Simulation summary

| compound | symmetry | system | method | remark | result |
|---|---|---|---|---|---|
| the gas-phase oxidative addition Ir(Me-amd)(CO) + H2O → IrH(Me-amd)(OH)(CO) | - | Me-amd: N,N'-dimethylacetamidinate | r²SCAN-D4//ωB97X-D3(BJ) | the same calculation in ωB97M-V missed its lab check on transition metals' reaction enthalpies | ΔH of reaction at 298 K -140.2 kJ mol⁻¹ |
| uncovered (111) face of palladium | - | C atom (in C6H18N3Si; bonded to 3 H and N; 3.3 Å above the adsorbate-free surface's top heavy atom) of reacted SiH(NMe2)3 (split into C6H18N3Si (on Pd) and H (on Pd)), coverage 0.95 per nm² | r²SCAN ΔSCF on r²SCAN+rVV10 geometries | not checked against measurements; other products may be lower | ΔBE(C 1s) vs. C bonded to 3 H and N in SiH(NMe2)3(g) (adsorbate-free surface work function added) -0.61 eV; initial-state part of the C 1s shift (relative to C bonded to 3 H and N in gaseous SiH(NMe2)3, after adding the adsorbate-free surface's work function) 1.30 eV; final-state (screening) part of the C 1s shift (relative to C bonded to 3 H and N in gaseous SiH(NMe2)3, after adding the adsorbate-free surface's work function) -1.91 eV |
| Al3 Cu2 | P-3m1 | unsupported 1.84-nm-thick nanosheet with (10-10) faces, made, 16 atomic layers, both faces Al-terminated, 300 K, current along [1-210], by projection on atomic spheres | r2SCAN | - | fraction of the ballistic conductance carried by layer 1 from the top (Al) 5.5 %; G_layer/G_total (ballistic, layer 2 from the top, Al/Cu) 10.3 %; G_layer/G_total (ballistic, layer 3 from the top, Al/Cu) 8.4 %; fraction of the ballistic conductance carried by layer 4 from the top (Al) 2.5 %; G_layer/G_total (ballistic, layer 5 from the top, Al/Cu) 7.1 %; G_layer/G_total (ballistic, layer 6 from the top, Al/Cu) 7.6 % |
| monoclinic zirconium(IV) oxide | - | F–Ti defect pair (F_O–Ti_Zr), charge -1, spin 1, on the O site with 3 Zr at a mean 2.09 Å, about C1 symmetry, nucleus: Ti with 6 O at 2.14 to 2.29 Å and 1 F at 2.20 Å, part of the defect and with the most spin | PBEsol on HSE06 geometries | not checked against measurements | e²qQ/h of ⁴⁷Ti 18.5 MHz |